Calculated properties

DFT-PBEsol run on K3Mg2CdF9 (P-3m1, No. 164) finished: mixing energy relative to KMgF3 and KCdF3 in the Pm-3m structure = 2.540 meV per atom